Computed values

delafossite CuAlO₂ (#166) (temperature: 300, grain: 20, mass of: Al, mass: 45.0) was studied in Boltzmann equation in r2SCAN+U, with Al's mass set to 45, where its mean lattice thermal conductivity in grains of 20 nm at 300 K by the Boltzmann equation in r2SCAN+U, with one element's mass changed equals 13.98 W/(m K).